We ran r²SCAN+rVV10 on MoSe2Te6W3 (P-6m2) and found that its CBM effective mass is 0.46 m0.
When CdGa2Li8 (R-3m) is calculated with r²SCAN, the electronic density of states at the Fermi level N(E_F) is 0.34 per eV per atom.
When FeCo2Sn3 (Pmma) is calculated with r²SCAN (remark: metallic, and in good metals electrons carry most of the heat), the Pugh's ratio B/G is 1.93, the longitudinal sound velocity is 4.53 km/s, the shear sound velocity is 2.51 km/s, the mean sound speed is 2.79 km/s, the Debye temperature (Θ_D) is 320 K and the minimum phonon thermal conductivity is 0.79 W m-1 K-1.
When Ti4GaSbN2 (P-6m2) is calculated with r²SCAN, the electronic density of states at the Fermi level N(E_F) is 0.79 per eV per atom.
When Mo6Ta2Ti (P-31m) is calculated with r²SCAN, the size of the Mo NMR quadrupolar coupling C_Q is 0.504 MHz and the maximum molybdenum nuclear quadrupole resonance (NQR) frequency is 0.151 MHz.
We ran r²SCAN on La11Sr (P6/mmm) (remark: metallic, and in good metals electrons carry most of the heat) and found that its Pugh's ratio B/G is 1.61, its longitudinal sound velocity is 2.68 km/s, its shear sound velocity is 1.56 km/s, its mean sound speed is 1.73 km/s, its Debye temperature (Θ_D) is 152 K and its minimum phonon thermal conductivity is 0.28 W m-1 K-1.
When C6H16N2O6P2Pb (C2/c) is calculated with r²SCAN+rVV10, the electron mass 17° off the c-axis is 1.1 m0, the electron eff. mass (17° off the (100) normal) is 5.1 m0 and the electron effective mass along the b axis is 8.7 m0.
We ran r²SCAN on AlF6In3 (Fm-3m) and found that its average QTAIM charge of In is 0.94 e, its average QTAIM charge of Al is 2.63 e and its average QTAIM charge of F is -0.91 e.
We ran r²SCAN on MoPTi (P-62m) and found that its compression modulus is 219 GPa.
When BiNdRb2S4 (P2/m) is calculated with HSE (remark: 4f levels left out), the calculated band-gap energy is 2.71 eV.
We ran r²SCAN on Fe4MoRu (F-43m) and found that its Mo 4d contribution to N(E_F) in states per eV per Mo atom is 1.30, its Fe 3d contribution to N(E_F) in states per eV per Fe atom is 0.92 and its Ru 4d contribution to N(E_F) in states per eV per Ru atom is 1.29.
We ran r²SCAN on Ru2IrGa4 (I4/mmm) and found that its Drude plasma energy ħΩ_p is 4.50 eV, its r.m.s. Fermi speed is 7.61 ×10⁵ m/s, its resistivity–mean free path product (ρλ) is 19.1 ×10⁻¹⁶ Ω m², its minimum plasma frequency is 3.89 eV, its ω_p,max is 4.78 eV and its figure of merit ρλ along the optimal transport axis is 17.1 ×10⁻¹⁶ Ω m².
We ran r²SCAN on AgAu2BaSn (I-4m2) and found that its barium 5p occupation number per atom is 6.0, its mean energy of the filled barium 5p states measured from the Fermi level is -13.72 eV, its silver 4d occupation number per atom is 9.9, its mean energy of the filled silver 4d states measured from the Fermi level is -4.62 eV, its gold 5d occupation number per atom is 9.7 and its mean energy of the filled gold 5d states measured from the Fermi level is -4.56 eV.
When Ba2CuZn7 (P-4m2) is calculated with r²SCAN, the electronic density of states at the Fermi level N(E_F) is 0.55 per eV per atom.
When BaPd4Ag8 (I4/mmm) is calculated with r²SCAN, the worst-axis ρ_0λ is 17.3 ×10⁻¹⁶ Ω m².
When Ga3Al4 (Immm) is calculated with r²SCAN, the Re ε_r at 633 nm wavelength is -64 and the ε_2 at 633 nm is 23.
We ran r²SCAN+rVV10 on Br4EuRa (C2/c) and found that its CBM effective mass is 0.96 m0.
We ran r²SCAN+U on O6Sr2VZr (P-1) and found that its calculated smallest direct gap is 0.95 eV.
We ran r²SCAN on SrZn2Sn2 (P4/nmm) and found that its zinc 3d occupation number per atom is 10, its mean energy of the filled zinc 3d states measured from the Fermi level is -7.87 eV, its tin 5s occupation number per atom is 1.7, its mean energy of the filled tin 5s states measured from the Fermi level is -7.64 eV, its tin 5p occupation number per atom is 3.7 and its mean energy of the filled tin 5p states measured from the Fermi level is -2.86 eV.
We ran r²SCAN+rVV10 on DyYS2Br2 (Pmm2) and found that its electron effective mass along [100] is 0.49 m0, its electron effective mass along c is 0.92 m0 and its electron effective mass along the b axis is 1.9 m0.
We ran r²SCAN on ErPt2Sn (P63/mmc) and found that its elastic modulus c11 is 239 GPa, its elastic modulus c12 is 134 GPa, its elastic modulus c13 is 96.1 GPa, its elastic modulus c33 is 204 GPa and its elastic modulus c44 is 52.9 GPa.
We ran r²SCAN on LiSrAlF6 (LiSAF) (P-31c) and found that its Pugh's ratio B/G is 2.06, its longitudinal sound velocity is 5.62 km/s, its shear sound velocity is 3.05 km/s, its mean sound speed is 3.40 km/s, its Debye temperature (Θ_D) is 435 K and its minimum phonon thermal conductivity is 1.2 W m-1 K-1.
When AgLaPt (Pmma) is calculated with r²SCAN, the EFG V_zz (La) is -4.12 ×10²¹ V/m², the EFG asymmetry parameter η at the La site is 0.90, the size of the La NMR quadrupolar coupling C_Q is 20.5 MHz, the maximum lanthanum nuclear quadrupole resonance (NQR) frequency is 4.02 MHz, the EFG V_zz (Ag) is 10.5 ×10²¹ V/m² and the EFG asymmetry parameter η at the Ag site is 0.89.
We ran r²SCAN on WCr4Al (F-43m) and found that its elastic modulus c11 is 386 GPa, its elastic modulus c12 is 183 GPa and its elastic modulus c44 is 122 GPa.